La2Ag2In3 in C2/m by r2SCAN => ωp 3.40 eV, Fermi-surface rms average of vF 4.33 ×10⁵ m/s, resistivity–mean free path product (ρλ) 19.6 ×10⁻¹⁶ Ω m², minimum plasma energy ħω_p 3.06 eV, highest plasma frequency ωp in any direction 3.81 eV, best-axis ρλ 16.6 ×10⁻¹⁶ Ω m²
Sr2CaAg3 in P-3m1 by r2SCAN => ωp 4.94 eV, Fermi-surface rms average of vF 5.85 ×10⁵ m/s, resistivity–mean free path product (ρλ) 12.9 ×10⁻¹⁶ Ω m², minimum plasma energy ħω_p 4.92 eV, highest plasma frequency ωp in any direction 4.97 eV, best-axis ρλ 12.7 ×10⁻¹⁶ Ω m²